Calculated properties

Q: What does r²SCAN+rVV10 give for a surface O atom (bonded to 3 Ru, and to W of the adsorbate; level with the adsorbate-free surface's top heavy atom) beside intact adsorbed WOCl4 on O(2×2)/Ru(0001) surface with hcp-site O at 1/4 ML coverage (θ = 0.99 nm⁻²) (remark: at best metastable, as a reacted form is lower)?
A: The smallest bond length d(O–Ru) is 2.03 angstrom, the maximum O–Ru bond length is 2.07 angstrom and the length of the O-W bond to the adsorbed species is 2.02 angstrom.